Computed values

[an index that was given by hand] Ba3ClGaS4 (No. 62), gap: HSE06, wavelength: 193, period: 100, width: 30, height: 150 (remark: with an index that was given by hand): transmission of the wire grid at 193 nm = 28 %, film refractive index at 193 nm = 2.21, thin-film extinction coefficient (k) at λ = 193 nm = 1.16